DFT results

According to LAK on r²SCAN geometries, an O atom (bonded to 1 In, 1 Ga and 1 Zn; 2.76 Å from the defect) at an O vacancy holding one H (charge +1; as H on metal; the missing O was bonded to 1 In, 1 Ga and 1 Zn; nearest metals Ga at 1.6 Å, Zn at 2.1 Å, In at 2.5 Å, Zn at 3.0 Å and In at 3.6 Å) in low-density amorphous InGaZnO4 (5.24 g/cm³) (remark: such values missed their lab check; a learned potential made the glass) has a C_Q(¹⁷O) of 4.86 MHz.